Calculations on adsorbed SiH2Cl on Si-terminated Mo3Si(110) carrying 7.4 pre-adsorbed Br per nm² (1.35 nm² cell) with rev-vdW-DF2 yield a shortest bond between an Si atom of the adsorbate and an Si atom of the surface of 2.49 Å, a shortest interfacial Si–Mo bond, adsorbate Si to surface Mo of 2.53 Å, a shortest interfacial H–Mo bond, adsorbate H to surface Mo of 1.83 Å, a longest Si-H bond length in the adsorbate of 1.65 Å and an internal Si-Cl bond length of the adsorbate of 2.05 Å.
With HSE06-D3(BJ)//r²SCAN+rVV10, we obtain for the reaction O-H* + O-SiCl3* → (O)2SiCl2* + HCl (later ligand exchange; following O-H* + SiCl4 → O-SiCl3* + HCl; the grafted Si is bonded to one O of the surface) on α-cristobalite SiO2(101) terminated by 4.9 non-geminal single silanol groups per nm² (1.63 nm² cell) (remark: r2SCAN+rVV10 missed its lab check on barriers) an activation barrier of 1.50 eV and a reverse activation barrier measured from the adsorbed final state of 1.52 eV.
Calculations on a Hf-on-Al substitution (HfAl) in theta-Al2O3 (charge 0, spin 1/2, on the Al site with 6 O at a mean 1.93 Å, about Cs symmetry, nucleus: Hf with 6 O at 2.04 to 2.25 Å, part of the defect and with the most spin) with PBEsol on HSE06 geometries (remark: hardly checked against measurements for such a metal; the orbital term is left out, and may be large; the isotropic part lacks core polarization) yield an isotropic hyperfine coupling constant of ¹⁷⁷Hf of 238 MHz and a ¹⁷⁷Hf anisotropic hyperfine parameter b (A∥ = a + 2b) of -10.4 MHz.
With LAK on r²SCAN geometries, we obtain for an In atom (bonded to 5 O; to 6 O without the defect; 2.62 Å from the defect) at an O vacancy holding two H (charge +2; as one H on metal and a hydroxyl; the missing O was bonded to 4 In; nearest metals In at 1.9 Å, In at 2.0 Å, In at 2.4 Å, In at 2.6 Å and In at 3.3 Å) in amorphous In-Zn oxide (In:Zn = 2:1) (remark: such values missed their lab check, which had only other elements; a learned potential made the glass; includes a lasting rearrangement of the glass; the sign means little, as η is near 1) a QCC C_Q for In-115 of 178 MHz.